DFT results

[HSE03] Ni3Nb (P63/mmc, no. 194), (0001) slab, 8.5 Å film (remark: doubtful: it includes the strain energy of another functional's geometry): surface energy σ = 2.25 J/m2
[MACE-MPA-0 (machine-learned potential)] PdCrO4 (I41md), (110) surface, 8.9 Å film: surface energy σ = 0.88 J/m2
[r2SCAN+SOC] RuSr3C4 (C2/m, no. 12), (010) slab, 7.5 Å film (remark: doubtful: it includes the strain energy of another functional's geometry): surface energy σ = 1.09 J/m2
[HISS] Au4HfMg3 (P4/mmm, no. 123), (110) slab, 11.4 Å film (remark: doubtful: it includes the strain energy of another functional's geometry): surface energy σ = 1.12 J/m2
[HSE06] IrRuO4 (I41md, no. 109), (110) slab, 8.9 Å film (remark: doubtful: it includes the strain energy of another functional's geometry): surface energy σ = 2.17 J/m2
[PBEsol] AgPtZrMg (F-43m, no. 216), (110) slab, 4.6 Å film: surface energy σ = 1.39 J/m2
[PBEsol] Hf2Ti4In2C (I4/mmm), (101) surface, 9.8 Å film (remark: doubtful: the cells may differ in a second way, such as a distortion that only some of them made, so their differences needn't come from the stated change): surface energy σ = 1.79 J/m2
[MS-B86bl] Mo2V3 (R-3m, no. 166), (11-20) slab, 4.2 Å film (remark: doubtful: it includes the strain energy of another functional's geometry): surface energy σ = 2.88 J/m2